DFT results

[G₀W₀@r2SCAN] rhombohedral CaNiF6 [R-3, #148]: calculated Eg^dir (G0W0+SOC) = 5.40 eV, calculated difference between the direct and fundamental band gaps (G0W0+SOC) = 0.00 eV
[r2SCAN+rVV10] MgBePb2As4 [I-4]: heat of formation = -0.2 eV atom⁻¹